| Formula | Symmetry | Theory | Calculated band gap [eV] |
|---|---|---|---|
| Li4CdO3 | R-3m | DFT-r2SCAN | 3.16 |
| LiTlCrO4 | P63 | DFT-HSE06 | 3.73 |